First-principles data

Formula, Case, Functional, Remark, Result
Cl at the coincidence-site interface joining W(001) to TiN(001), "solute coverage 1 atom per 0.80 nm², 8:9 coincidence cell, 45° rotation, TiN strained -0.2% and -0.2%", r²SCAN, "not checked against measurements; an idealized interface, with no sites tried inside the TiN; a lower, rearranged form isn't counted", free-surface segregation energy from a substitutional site in bulk W (negative if bound) (solute on the W fracture surface) -7.98 eV
Sn at the Σ5 (310)/[001] symmetric tilt GB in body-centred cubic W, solute coverage of one atom per 0.79 nm², r²SCAN, not checked against measurements, free-surface segregation energy from a substitutional site in bulk W (negative if bound) (solute at its most stable site on either fracture surface) -4.02 eV